DFT results

| Compound | Space group | System | Functional | Remark | Result |
|---|---|---|---|---|---|
| Y₂Ti₃WO₁₂ | P2₁/c | - | r²SCAN | without LO-TO splitting | top optical phonon 895 cm-1 |
| AgTaOCl₄ | C2 | - | r²SCAN+rVV10 | - | lowest optical vibration -29 cm⁻¹; highest vibration at Γ, with the longitudinal shift 757 cm⁻¹ |
| NaGaOSe | P6̄2m | - | r²SCAN | - | volume 24.0 Å³/atom |
| NaBrCl₄ | I4/mcm | - | r²SCAN | - | energy of formation -0.69 eV/atom |
| BaCuSn2 | Cmcm | - | r²SCAN+rVV10, for the best-conducting or the mean polarisation | - | energy of the lowest plasmon for the best-conducting or the mean polarisation 11.46 eV |
| NaPtB | Pbam | wavelength: 413, thickness: 10 | r²SCAN, for the best-conducting or the mean polarisation | - | energy of the lowest plasmon for the best-conducting or the mean polarisation 16.70 eV |
| Cs3Ge2Br9 | P3m1 | - | r²SCAN+rVV10 | - | net moment 0.00 μB/atom |
| POF3 | P-3m1 | - | r²SCAN+rVV10 | - | net moment 0.00 μB/atom |
| NbPdZn₂ | Fm3̄m | - | r²SCAN | - | chroma C* 11; lightness L* 77; redness a* -2; yellowness b* 11; least plasma energy over polarisations 2.47 eV; share of sunlight that a flat surface absorbs 49 % |
| Na₂BaH₃Cl | I4mm | - | rev-vdW-DF2 | - | energy of formation -0.83 eV/atom |
| Nb₂Ni₃Ge | P6₃/mmc | - | GGA-PBEsol | - | net moment 0.00 μB/atom |
| monoclinic ScOF | P21/c | - | HSE06 | - | calculated least direct gap 6.59 eV; density 3.86 g/cm³; energy above competing phases -11 meV/atom |